Q: What does HSE06 give for CaAs in P-62m?
A: The calculated band gap E_g is 0.37 eV.